## ScIrSn (space group P6_3/mmc, hexagonal)
r2SCAN results
reflectance at a wavelength of 450 nm: 48 %
reflectance at a wavelength of 550 nm: 49 %
reflectance at a wavelength of 633 nm: 48 %
reflectance at a wavelength of 650 nm: 48 %

## TaCuGa (space group I4/mmm, tetragonal)
r2SCAN results
Ta-5d N(EF) per eV per Ta atom: 0.74
Cu-3d N(EF) per eV per Cu atom: 0.10
Ga-4s N(EF) per eV per Ga atom: 0.025
Ga-4p N(EF) per eV per Ga atom: 0.14

## CdGaBr5 (space group C2/c, monoclinic)
r2SCAN+rVV10 results
electron effective mass for density of states calculations: 0.33 m0
electron effective density of states (Nc) at 300 K: 4.8e+18 per cm³
energy separation to the next conduction band: 1.35 eV
hole effective mass mp*: 3.8 m0
hole density-of-states effective mass: 4.6 m0
valence-band effective DOS at 300 K: 2.5e+20 per cm³

## SrAlSnH (space group P3m1)
r2SCAN results
electron effective mass for density of states calculations: 1.3 m0
electron effective density of states (Nc) at 300 K: 3.8e+19 per cm³
energy separation to the next conduction band: 1.00 eV
hole effective mass mp*: 0.27 m0
hole density-of-states effective mass: 0.50 m0
valence-band effective DOS at 300 K: 9e+18 per cm³

## Ta4NbMn (space group P4/mmm, tetragonal)
r2SCAN results
free-carrier plasma frequency: 6.30 eV
root-mean-square Fermi velocity: 5.63 ×10⁵ m/s
interconnect figure of merit ρλ: 7.30 ×10⁻¹⁶ Ω m²
lowest plasma frequency ωp: 3.89 eV
max. plasma freq.: 7.21 eV
ρ0λ along the best axis: 5.56 ×10⁻¹⁶ Ω m²

## C36H34O4 (space group P-1, triclinic)
r2SCAN+rVV10 results
average net Bader charge per C atom: 0.10 e
average net Bader charge per H atom: 0.03 e
average net Bader charge per O atom: -1.17 e

## Mg8Pt2Si (space group Immm, orthorhombic)
r2SCAN results
L* value: 80
CIELAB red-green coordinate a*: 0.00
CIE 1976 b* coordinate: -3
CIE 1976 a,b chroma: 3

## Na4La3CeS8 (space group R-3m, rhombohedral)
r2SCAN+rVV10 results
atomic volume: 25.0 A^3/atom

## MnSnF4 (space group I41md)
r2SCAN+SOC results
MCA constant: 0.062 MJ/m³
magnetocrystalline anisotropy (MCA): 0.037 meV per magnetic atom

## TiInBi (space group Ima2, orthorhombic)
r2SCAN results
atomic volume: 23.8 A^3/atom

## LaRh2GeN (space group Cmcm)
r2SCAN results
unscreened Drude plasma energy: 3.13 eV
minimum Drude plasma frequency over polarization directions: 2.92 eV
energy of the lowest plasmon mode: 15.20 eV
Q_LSP (−ε′/ε″) at 633 nm: 0.08
percentage of solar radiation absorbed by an opaque slab: 43 %
T_lum (film thickness 10 nm): 30 %

## YAuSi (space group P63/mmc)
r2SCAN results
Y-4d N(EF) per eV per Y atom: 0.85
Au-5d N(EF) per eV per Au atom: 0.056
Si-3p N(EF) per eV per Si atom: 0.18